## BiCuF6 (R-3), (01-12) surface, ending in F over 2 F, from the bulk band edges
HSE06 hybrid DFT results
ionization potential: 9.06 eV

## CuSbS3 (R-3, No. 148), (0001) surface, terminated by 3 S over Cu, from the bulk band edges
r2SCAN+rVV10 results
ionization potential: 5.96 eV

## Zn2Ni11O13 (Immm), (011) surface, ending in half a plane of Zn over O, Ni, O, Ni, O, Ni, O and Zn, from the bulk band edges
r2SCAN+U results
ionization potential: 5.28 eV

## SrPdF4 (I4/mcm, No. 140), (101) surface, terminated by F over Pd, from the bulk band edges
HSE06 hybrid DFT results
ionization potential: 7.63 eV